Within PBEsol on HSE06 geometries, the vacancy–Si complex (V_O–Si_La) in hexagonal La2O3 (charge +2, spin 1/2, on the O site with 6 La at a mean 2.73 Å, about Cs symmetry, nucleus: La with 6 O at 2.35 to 2.71 Å, with the most spin) (remark: the isotropic part lacks core polarization) is found to have an isotropic part of the ¹³⁹La hyperfine tensor of 269 MHz and a lanthanum-139 axial hyperfine parameter b (with A∥ = a + 2b) of 30.3 MHz.
La on Zr's site next to Ta on Hf's site in HfZrO4 in Pc (polar orthorhombic phase, Hf and Zr in alternate (001) planes, charge -1, spin 1/2, about C1 symmetry, nucleus: La with 8 O at 2.25 to 2.93 Å, part of the defect, 3.74 Å from the atom with the most spin) was studied in PBEsol on HSE06 geometries (remark: hardly checked against measurements for such a metal; the isotropic part lacks core polarization), where its isotropic part of the ¹³⁹La hyperfine tensor equals -0.25 MHz and its lanthanum-139 axial hyperfine parameter b (with A∥ = a + 2b) equals 0.53 MHz.
Within PBEsol on HSE06 geometries, the Si–La complex (Si_Hf–La_Hf) in o-HfO2 in Pca21 (charge 0, spin 1/2, about C1 symmetry, nucleus: La with 8 O at 2.32 to 2.90 Å, part of the defect, 4.54 Å from the atom with the most spin) (remark: a lower, rearranged state exists; the electron may be partly the host's own; the isotropic part lacks core polarization) is found to have an isotropic part of the ¹³⁹La hyperfine tensor of 30.9 MHz and a lanthanum-139 axial hyperfine parameter b (with A∥ = a + 2b) of 11.4 MHz.